Calculated properties

The reaction O-H* + AlEt3 → O-AlEt2* + C2H6 (first ligand exchange) on hydroxylated α-cristobalite SiO2(101) with 4.9 single silanols per nm² (slab model with a 1.63 nm² lateral cell) was studied in transition-state theory on HSE06-D3(BJ)//r2SCAN+rVV10 (remark: r2SCAN+rVV10 missed its lab check on barriers), where its log k (base 10, s⁻¹) referenced to the adsorbed state, T = 100 °C equals 6.3, its log k (base 10, s⁻¹) referenced to the adsorbed state, T = 200 °C equals 7.7, its log k (base 10, s⁻¹) referenced to the adsorbed state, T = 300 °C equals 8.6 and its log k (base 10, s⁻¹) referenced to the adsorbed state, T = 400 °C equals 9.2.

The etch step (*Si)SiF3 + HF(g) + HF(g) → *SiH + HF(g) + SiF4(g) (HF breaking the last Si-Si back bond, with a second HF as the proton's relay; once the site has reacted with 2 HF) on hydrogen-terminated silicon (110) with one Si-H bond per top-layer atom (simulation box with 1.25 nm² in-plane area) was studied in transition-state theory on HSE06-D3(BJ)//r2SCAN+rVV10 with a ωB97M-V cluster correction (remark: r2SCAN+rVV10 missed its lab check on barriers), where its decadic logarithm of the barrier-crossing rate constant in s⁻¹ from the adsorbed state at 25 °C equals -18.8, its decadic logarithm of the barrier-crossing rate constant in s⁻¹ from the adsorbed state at 250 °C equals -5.0 and its decadic logarithm of the barrier-crossing rate constant in s⁻¹ from the adsorbed state at 600 °C equals 2.4.

The reaction H* + H* → H2(g) (recombinative desorption) at neighbouring atoms of two dimers in one row (Si-H and Si-H) on otherwise clean Si0.5Ge0.5(001)-(2×1) strained to the Si lattice constant (−2.0%) (slab model with a 2.36 nm² lateral cell) was studied in transition-state theory on RPBE//r2SCAN+rVV10 (remark: r2SCAN+rVV10 missed its lab check on barriers; a higher saddle may lie on the way; one random arrangement of the alloy), where its lg(k/s⁻¹) at 400 °C equals -1.4, its lg(k/s⁻¹) at 600 °C equals 2.2, its lg(k/s⁻¹) at 800 °C equals 4.5 and its lg(k/s⁻¹) at 1000 °C equals 6.1.